GGA-PBEsol gives CaCdSi in Cmcm a D(E) averaged from about 0.4 eV below to about 0.4 eV above E$_F$ of 0.228 states/eV per atom and an ω$_{max}$(Γ) of the simulation cell of 303.9 cm-1.
LAK predicts that PtAg$_2$Au in P4/mmm has a D(E) averaged from about 0.4 eV below to about 0.4 eV above E$_F$ of 0.300 states/eV per atom.
GGA-PBEsol predicts that Y$_2$ZrScSn$_4$ in Cm has a D(E) averaged from about 0.4 eV below to about 0.4 eV above E$_F$ of 0.513 states/eV per atom, a shear modulus (VRH average) of 39.92 GPa, a polycrystalline Young's modulus (Hill) of 102.8 GPa, an ω$_{max}$(Γ) of the simulation cell of 210.5 cm-1, a ΔH$_{mix}$ relative to YScSn$_2$ (Amm2) and YZrSn$_2$ (Amm2) of -2.494 meV per atom and a Poisson's ratio (Voigt–Reuss–Hill average) of 0.288.
optB88-vdW gives CoNiZn$_2$ in I4/mmm a D(E) averaged from about 0.4 eV below to about 0.4 eV above E$_F$ of 0.829 states/eV per atom.